Task: estimate the GLLB-SC result for a two-dimensional crystal of Mo2SSe3 in P21/m, #11 (2 layers).
Answer: theoretical band gap 1.8 eV

Q: What does PBE give for the (100) surface of GeN2OSi in P21, #4 (4.8 Å film)?
A: The avg. NN distance r_NN is 1.663 Å, the z_max − z_min of the slab's atomic positions is 3.296 Å and the shortest interatomic distance is 1.606 Å.

Q: What does LAK give for GaInO3 in R3c, #161?
A: The theoretical band gap is 2.8 eV.
When GaInO3 (β-Ga2O3 type, C2/m) is measured, the band gap is 3.3 eV (approximate).

Q: What does MACE-MPA-0 (machine-learned potential) give for HfO14SnTi2Y4 in C2/m, #12?
A: The mean atomic volume is 13 Å3/atom.

Q: What does r2SCAN give for the (010) surface of Nb2O8VW in Cmm2, #35 (6.8 Å film) (remark: not the ground state)?
A: The work function Φ is 4.9 eV.

Task: estimate the PBEsol result for the (100) surface of Hf3N6TiZr2 in C2/m, #12 (9.5 Å film).
Answer: near-Fermi-level density of states (DOS, window half-width ≈ 0.2 eV) 0.431 states/eV per atom

Task: estimate the RPBE+D3 result for Ge substituting for Al in wurtzite AlP in P63mc (1 in 18) (remark: doubtful: it includes the strain energy of another functional's geometry).
Answer: substitution energy 1.8 eV

Q: What does r2SCAN give for the point defect F_O in LiNbO3-type MgO3Si (1 in 24)?
A: The net μ_spin per cell is 0.999 μB and the highest spin moment of any atom is 0.348 μB.

Task: estimate the PBE+U result for the point defect Cr_Ge in GeO4Sn in Cmmm, #65 (1 in 4).
Answer: net μ_spin per cell 2 μB and highest spin moment of any atom 2.230 μB

Q: What does HSE06@PBE give for the (110) surface of AlAs (10.1 Å film)?
A: The theoretical band gap is 1.4 eV.
In the lab, bulk AlAs (F-43m) shows a band gap of 2.13 eV (indirect).

Q: What does r2SCAN give for a neutral Si vacancy in HfZr3Si4S4 in I4mm (24-atom cell, from the pure elements) (remark: doubtful)?
A: The E_form is 2.1 eV.

Q: What does PBE give for the (100) surface of NRuTa in P4/nmm, #129 (7.6 Å film)?
A: The work function Φ is 4.3 eV.